First-principles data

Compound; Symmetry; System; Theory; Remark; Result
WSi2; I4/mmm; free-standing 0.44 nm diameter [001] nanowire, 9 atoms per repeat, as W3Si6; RPBE on rescaled r2SCAN geometries; partly reconstructed from the ideal cut; "maximum atomic magnetic moment 0.49 μ_B; lowest signed atom-resolved magnetic moment (positive along the largest moment) -0.01 μ_B; signed sum of atomic magnetic moments in the 9-atom cell 0.84 μ_B"
silicon carbide; P6₃mc; cleavage on the (01-12) plane, polytype 4H, one plane's atoms split between the two cleavage faces, C termination on each; DFT-r2SCAN; this cut was chosen for its relaxed work, and a flat one may break fewer bonds; "max. atomic magnetic moment (rigid opening displacement δ = 1.05 Å) 0.30 μ_B; max. atomic magnetic moment (rigid opening displacement δ = 1.4 Å) 0.56 μ_B; max. atomic magnetic moment (rigid opening displacement δ = 1.9 Å) 0.39 μ_B; max. atomic magnetic moment (rigid opening displacement δ = 2.6 Å) 0.86 μ_B; max. atomic magnetic moment (rigid opening displacement δ = 3.6 Å) 0.52 μ_B"
RuAl; Pm-3m; free-standing 2.95 nm thick (110) film, 14 atomic layers; DFT-r2SCAN; "magnetic here, unlike the bulk, perhaps spuriously; functionals differ widely on its moments"; "maximum atomic magnetic moment 0.34 μ_B; lowest signed atom-resolved magnetic moment (positive along the largest moment) -0.02 μ_B; signed sum of atomic magnetic moments in the 28-atom cell 0.76 μ_B"
TiAl; P4/mmm; cleavage on the (001) plane, L10 structure, cut between atomic planes 2.03 Å apart, with Ti outermost on one side and Al on the other; DFT-r2SCAN; r2SCAN probably overstates the clean faces' magnetism; "max. atomic magnetic moment (rigid opening displacement δ = 0.45 Å) 0.75 μ_B; max. atomic magnetic moment (rigid opening displacement δ = 0.6 Å) 0.76 μ_B; max. atomic magnetic moment (rigid opening displacement δ = 0.8 Å) 0.77 μ_B; max. atomic magnetic moment (rigid opening displacement δ = 1.05 Å) 0.78 μ_B; max. atomic magnetic moment (rigid opening displacement δ = 1.4 Å) 0.78 μ_B; max. atomic magnetic moment (rigid opening displacement δ = 1.9 Å) 0.78 μ_B"
cobalt; P6₃/mmc; free-standing 0.98 nm diameter [2-1-10] nanowire, 18 atoms/cell; DFT-PBEsol; a lower magnetic state may have been missed; "maximum atomic magnetic moment 1.78 μ_B; lowest signed atom-resolved magnetic moment (positive along the largest moment) 1.50 μ_B; signed sum of atomic magnetic moments in the 18-atom cell 30.35 μ_B"
Ru₂Si; Pnma; free-standing 0.45 nm diameter [001] nanowire, 9 atoms/cell, cell formula Ru₆Si₃; DFT-r2SCAN; "partly reconstructed from the ideal cut; magnetic here, unlike the bulk, perhaps spuriously; a lower magnetic state may have been missed"; "maximum atomic magnetic moment 1.10 μ_B; lowest signed atom-resolved magnetic moment (positive along the largest moment) -0.93 μ_B; signed sum of atomic magnetic moments in the 9-atom cell 0.12 μ_B"
Al3Ti; I4/mmm; free-standing 0.46 nm thick (112) film, D022 structure, 2 atomic layers; PBEsol on rescaled r2SCAN geometries; functionals differ widely on its moments; maximum atomic magnetic moment 0.00 μ_B
niobium; Im-3m; free-standing 0.79 nm diameter [100] nanowire, 9 atoms/cell; RPBE on rescaled r2SCAN geometries; functionals differ widely on its moments; "maximum atomic magnetic moment 0.33 μ_B; lowest signed atom-resolved magnetic moment (positive along the largest moment) 0.05 μ_B; signed sum of atomic magnetic moments in the 9-atom cell 1.93 μ_B"
iridium; Fm-3m; free-standing 0.22 nm thick (111) film, 1 monolayer; DFT-r2SCAN; "the relaxation wasn't fully converged; magnetic here, unlike the bulk, perhaps spuriously"; "maximum atomic magnetic moment 1.32 μ_B; signed sum of atomic magnetic moments in the 1-atom cell 1.32 μ_B"
WC; P-6m2; free-standing 0.76 nm thick (10-10) film, 6 atomic layers, unlike faces with the top one C-terminated; RPBE on rescaled r2SCAN geometries; "a lower magnetic state may have been missed; functionals differ widely on its moments"; maximum atomic magnetic moment 0.00 μ_B
cobalt aluminide; Pm-3m; free-standing 0.45 nm diameter [100] nanowire, 4 atoms/cell, cell formula Al₂Co₂; r2SCAN on rescaled PBEsol geometries; -; "maximum atomic magnetic moment 1.34 μ_B; lowest signed atom-resolved magnetic moment (positive along the largest moment) -0.07 μ_B; signed sum of atomic magnetic moments in the 4-atom cell 2.54 μ_B"
molybdenum phosphide; P-6m2; free-standing 1.2 nm diameter [10-10] nanowire, 44 atoms/cell, cell formula Mo₂₂P₂₂; RPBE on rescaled r2SCAN geometries; functionals differ widely on its moments; "maximum atomic magnetic moment 0.77 μ_B; lowest signed atom-resolved magnetic moment (positive along the largest moment) -0.46 μ_B; signed sum of atomic magnetic moments in the 44-atom cell 1.62 μ_B"
Mo3Si; Pm-3n; free-standing 0.55 nm diameter [100] nanowire, 8 atoms per repeat, as Mo6Si2; DFT-r2SCAN; magnetic here, unlike the bulk, perhaps spuriously; "maximum atomic magnetic moment 0.83 μ_B; lowest signed atom-resolved magnetic moment (positive along the largest moment) -0.21 μ_B; signed sum of atomic magnetic moments in the 8-atom cell 1.44 μ_B"
Rh; Fm-3m; cleavage through a sheet of interstitial H in the (111) plane, 4.0 H per nm² or 1 per 4 primitive cells of the plane, neutral cell, cut between atomic planes 2.19 Å apart; DFT-r2SCAN; -; "max. atomic magnetic moment (rigid opening displacement δ = 2.2 Å) 0.48 μ_B; largest magnetic moment on any atom after complete rigid separation 0.46 μ_B"
ZrN; Fm-3m; free-standing 0.43 nm diameter [110] nanowire, 4 atoms per repeat, as Zr2N2; DFT-r2SCAN; magnetic here, unlike the bulk, perhaps spuriously; "maximum atomic magnetic moment 0.31 μ_B; lowest signed atom-resolved magnetic moment (positive along the largest moment) -0.02 μ_B; signed sum of atomic magnetic moments in the 4-atom cell 0.58 μ_B"
AlIr; Pm-3m; free-standing 0.96 nm diameter [111] nanowire, 28 atoms/cell, cell formula Al₁₄Ir₁₄; PBEsol on rescaled r2SCAN geometries; functionals differ widely on its moments; maximum atomic magnetic moment 0.00 μ_B
Mo; Im-3m; free-standing 0.6 nm diameter [110] nanowire, 8 atoms per repeat; PBEsol on rescaled r2SCAN geometries; functionals differ widely on its moments; maximum atomic magnetic moment 0.00 μ_B
niobium phosphide; I4₁md; free-standing 0.78 nm diameter [110] nanowire, 14 atoms/cell, cell formula Nb₇P₇; PBEsol on rescaled r2SCAN geometries; -; "maximum atomic magnetic moment 0.38 μ_B; lowest signed atom-resolved magnetic moment (positive along the largest moment) -0.01 μ_B; signed sum of atomic magnetic moments in the 14-atom cell 1.02 μ_B"
ruthenium monosilicide; Pm-3m; free-standing 0.55 nm diameter [110] nanowire, 8 atoms/cell, cell formula Ru₄Si₄; DFT-r2SCAN; magnetic here, unlike the bulk, perhaps spuriously; "maximum atomic magnetic moment 0.70 μ_B; lowest signed atom-resolved magnetic moment (positive along the largest moment) -0.02 μ_B; signed sum of atomic magnetic moments in the 8-atom cell 1.78 μ_B"
nickel monoaluminide; Pm-3m; free-standing 0.79 nm diameter [100] nanowire, 12 atoms/cell, cell formula Al₆Ni₆; PBEsol on rescaled r2SCAN geometries; "functionals differ widely on its moments; its moments gain little, and may vanish with more k-points"; maximum atomic magnetic moment 0.00 μ_B
cobalt monosilicide; P2₁3; free-standing 1.75 nm thick (100) film, 32 atomic planes, top and bottom Co/Si-terminated and truncated 0.87 Å above the next Co/Si plane; RPBE on rescaled r2SCAN geometries; functionals differ widely on its moments; "maximum atomic magnetic moment 0.24 μ_B; lowest signed atom-resolved magnetic moment (positive along the largest moment) -0.02 μ_B; signed sum of atomic magnetic moments in the 32-atom cell 0.96 μ_B"
ruthenium; P6₃/mmc; cleavage on the (11-20) plane, split where the atomic layer spacing is 1.35 Å; DFT-r2SCAN; r2SCAN probably overstates the clean faces' magnetism; "max. atomic magnetic moment (rigid opening displacement δ = 1.4 Å) 0.80 μ_B; max. atomic magnetic moment (rigid opening displacement δ = 1.9 Å) 1.04 μ_B; max. atomic magnetic moment (rigid opening displacement δ = 2.6 Å) 1.11 μ_B; max. atomic magnetic moment (rigid opening displacement δ = 3.6 Å) 1.11 μ_B; largest magnetic moment on any atom after complete rigid separation 1.10 μ_B"
titanium nitride; Fm-3m; free-standing 0.49 nm diameter [110] nanowire, 6 atoms/cell, cell formula Ti₃N₃; DFT-r2SCAN; magnetic here, unlike the bulk, perhaps spuriously; "maximum atomic magnetic moment 0.50 μ_B; lowest signed atom-resolved magnetic moment (positive along the largest moment) -0.04 μ_B; signed sum of atomic magnetic moments in the 6-atom cell 0.95 μ_B"
tantalum carbide; Fm-3m; cleavage on the (110) plane, separated between two adjacent mixed Ta–C layers, originally 1.58 Å apart; DFT-r2SCAN; r2SCAN probably overstates the clean faces' magnetism; "max. atomic magnetic moment (rigid opening displacement δ = 3.6 Å) 0.14 μ_B; largest magnetic moment on any atom after complete rigid separation 0.19 μ_B"